compound  symmetry  case  theory  remark  result
Nb2CuSe6  -  2D form  PBEsol  -  N(E) within ~0.4 eV of E_F 0.354 states/eV per atom
CuAu-type IrNb  -  Ag-for-Nb substitution, 1 of 16 replaced  HSE06  -  N(E) within ~0.4 eV of E_F 0.623 states/eV per atom
LaYPd4Al2  P-6m2  Cd substituting for Al, 1 in 8  OFR2  -  N(E) within ~0.4 eV of E_F 0.543 states/eV per atom
Ba6O5F  C2/m  -  HSEsol  -  N(E) within ~0.4 eV of E_F 0.161 states/eV per atom
NbCr4Ga  F-43m  Sn substituting for Ga, 1 in 4  HSE06  -  N(E) within ~0.4 eV of E_F 0.360 states/eV per atom
Mn2Fe9Co5  P4/mmm  neutral Co vacancy (site 3 of 3), 32-atom cell  r2SCAN  -  N(E) within ~0.4 eV of E_F 0.500 states/eV per atom; spin polarization P close to the Fermi level -42.91 %; total spin magnetic moment of the cell 79.14 Bohr magnetons; largest local magnetic moment (spin contribution) 3.454 Bohr magnetons
VW2  I4/mmm  Sn substituting for V, 1 in 9  BEEF-vdW  -  N(E) within ~0.4 eV of E_F 0.634 states/eV per atom
GaMn  R-3m  -  HSEsol  -  N(E) within ~0.4 eV of E_F 0.407 states/eV per atom; spin polarization P close to the Fermi level -56.13 %; largest local magnetic moment (spin contribution) 3.745 Bohr magnetons
La8As3PS4  R-3m  neutral H interstitial, cell size N_atoms = 32  r2SCAN  -  N(E) within ~0.4 eV of E_F 0.358 states/eV per atom
AgKF3  I4/mcm  -  PBEsol  -  N(E) within ~0.4 eV of E_F 0.269 states/eV per atom
GaNb6Ti  Amm2  Hf-for-Ti substitution, 1 of 4 replaced  HISS  -  N(E) within ~0.4 eV of E_F 0.794 states/eV per atom
GaV4SiN2  P-6m2  Mn-for-vanadium substitution (site 1 of 2), 1 of 16 replaced  optB88-vdW  -  N(E) within ~0.4 eV of E_F 0.766 states/eV per atom; spin polarization P close to the Fermi level -1.27 %; total spin magnetic moment of the cell 2.838 Bohr magnetons; largest local magnetic moment (spin contribution) 2.508 Bohr magnetons
PtLa2Ge3  Pmm2  Lu-for-La substitution (next to 10 Ge and 2 Pt), 1 of 8 replaced  r²SCAN+SOC  -  N(E) within ~0.4 eV of E_F 0.406 states/eV per atom
Zr5Ge2Sb  Fmmm  neutral native Zr interstitial, cell size N_atoms = 32  BEEF-vdW  -  N(E) within ~0.4 eV of E_F 0.766 states/eV per atom
Fe6MgP4  P-6m2  As-for-P substitution (6-fold site), 1 of 12 replaced  HSE06  -  N(E) within ~0.4 eV of E_F 0.286 states/eV per atom
Hf3Ge2  P4/mbm  Au-for-Hf substitution (6-fold site), 1 of 18 replaced  r²SCAN+D3(BJ)-ATM  -  N(E) within ~0.4 eV of E_F 0.532 states/eV per atom
Y4CNS2  P-3m1  -  r²SCAN+rVV10  -  N(E) within ~0.4 eV of E_F 0.249 states/eV per atom
WV8  I4/mmm  -  PBEsol  -  N(E) within ~0.4 eV of E_F 1.434 states/eV per atom
TcCs2F6  P-3m1  K-for-Cs substitution, doped with 16.7% potassium  r2SCAN  -  N(E) within ~0.4 eV of E_F 0.933 states/eV per atom
In3CuAu12  Amm2  neutral In antisite on the Au site (site 3 of 7), cell size N_atoms = 32  HSE06  -  N(E) within ~0.4 eV of E_F 0.250 states/eV per atom
NiMg2S4  Imma  -  PBEsol  -  N(E) within ~0.4 eV of E_F 0.475 states/eV per atom
Y2CoNiB2N2  P-4m2  -  HSE06  -  N(E) within ~0.4 eV of E_F 0.265 states/eV per atom
NiIrTiSc  F-43m  neutral Ti antisite on the Ir site, cell size N_atoms = 32  r²SCAN+rVV10  -  N(E) within ~0.4 eV of E_F 0.784 states/eV per atom; spin polarization P close to the Fermi level 3.76 %; total spin magnetic moment of the cell 6.094 Bohr magnetons; largest local magnetic moment (spin contribution) 1.533 Bohr magnetons
MoZrTi2Te8  P2/m  -  r²SCAN+rVV10  not the ground state  N(E) within ~0.4 eV of E_F 0.376 states/eV per atom; spin polarization P close to the Fermi level 22.19 %; largest local magnetic moment (spin contribution) 1.891 Bohr magnetons
NiZr4Si4  C2/m  -  OFR2  doubtful: the average over energy may be far from the value at the Fermi level itself, and can even change the other way  N(E) within ~0.4 eV of E_F 0.472 states/eV per atom
SnPd6Ba2P  R-3m  -  HSE06  doubtful: the average over energy may be far from the value at the Fermi level itself, and can even change the other way  N(E) within ~0.4 eV of E_F 0.313 states/eV per atom
Sn2GaNiO6  R3  -  r2SCAN  -  N(E) within ~0.4 eV of E_F 0.218 states/eV per atom; spin polarization P close to the Fermi level -65.82 %; largest local magnetic moment (spin contribution) 1.512 Bohr magnetons
Pd3Pt4TiSi8  Pm  -  HSE06  -  N(E) within ~0.4 eV of E_F 0.278 states/eV per atom
Al4GaLa2Si  Amm2  -  r2SCAN  doubtful  N(E) within ~0.4 eV of E_F 0.303 states/eV per atom; excess enthalpy over a mechanical mixture of Amm2 La2GaAl5 and Amm2 La2GaSi5 -25.02 meV atom⁻¹
Re4Al11  P-1  Ge substituting for Al (site 2 of 6), 4.55% Ge  BEEF-vdW  -  N(E) within ~0.4 eV of E_F 0.203 states/eV per atom
Al4NiCo2Ru  P4/mmm  -  r2SCAN  -  N(E) within ~0.4 eV of E_F 0.403 states/eV per atom
PdNb5Se8  Pm  far configuration  GFN1-xTB (tight binding)  -  N(E) within ~0.4 eV of E_F 1.095 states/eV per atom